formula & space group & system & method & substitutional energy [eV] \\
\hline
monoclinic HgAg$_2$SiSe$_3$Te & Cm, no. 8 & antimony at the selenium position (Sb$_\text{Se}$) (site 2 of 2), substituted fraction x = 1/12 & DFT-HSE06 & 1.5 \\